Q: What does r2SCAN ΔSCF on r2SCAN+rVV10 geometries give for a C atom (in C10H10O3Sc; bonded to H, O and 2 C; one of 2 alike) of the adsorbed product of the step O-Sc(C5H5)2* + O3 → O-Sc(C5H5)(C5H5O3)* (earlier: ScCp3 binds at O-H and loses Cp as CpH) on α-cristobalite SiO2(101) with 4.9 single silanols per nm² (coverage 0.61 per nm²) (remark: not checked against measurements; the product may have lower forms)?
A: The core-level C 1s binding-energy shift (relative to C bonded to H, 2 C and Sc in gaseous ScCp3) is 2.06 eV, the initial-state part of the C 1s shift (relative to C bonded to H, 2 C and Sc in gaseous ScCp3) is 2.22 eV and the final-state (screening) part of the C 1s shift (relative to C bonded to H, 2 C and Sc in gaseous ScCp3) is -0.16 eV.

Task: estimate the HSE06 ΔSCF on r2SCAN+rVV10 geometries result for a C atom (bonded to 3 H and C; one of 4 alike) of intact adsorbed Zr(NEtMe)4 on ZrO2(-111) (monoclinic, hydroxylated, bridging OH at 4.5 nm⁻²) (coverage 0.75 × 10¹⁴ cm⁻²) (remark: not checked against measurements; a bond of the surface opens).
Answer: C 1s core-level shift (CLS) relative to C bonded to 3 H and C in gas-phase Zr(NEtMe)4 -0.72 eV

Task: estimate the r2SCAN ΔSCF on r2SCAN+rVV10 geometries result for a C atom (bonded to H, 2 C and Ru; one of 4 alike) of intact adsorbed Ru(EtCp)2 on bare monoclinic HfO2(001) (coverage 0.95 per nm²) (remark: not checked against measurements; the surface is metastable, as it has a lower form; partly dissociated, with a bond stretched by over 18%; a bond of the surface opens).
Answer: core-level C 1s binding-energy shift (relative to C bonded to H, 2 C and Ru in gaseous Ru(EtCp)2, a mean over 4 such atoms) 0.51 eV, initial-state part of the C 1s shift (relative to C bonded to H, 2 C and Ru in gaseous Ru(EtCp)2, a mean over 4 such atoms) 1.41 eV and final-state (screening) part of the C 1s shift (relative to C bonded to H, 2 C and Ru in gaseous Ru(EtCp)2, a mean over 4 such atoms) -0.90 eV

Task: estimate the PBEsol ΔSCF on r2SCAN+rVV10 geometries result for a C atom (in CF2; bonded to 2 F, and to N of the surface) of reacted CF4 (split into CF2 (on N) and 2 × F (on Si)) on bare β-Si3N4(0001) (coverage 0.67 per nm²) (remark: not checked against measurements; the surface is metastable, as it has a lower form; other products may be lower; less sure, as electrons probably drifted into a level that the hole pulls down).
Answer: C 1s chemical shift referenced to the carbon atom bonded to 4 F in the free CF4 molecule -5.31 eV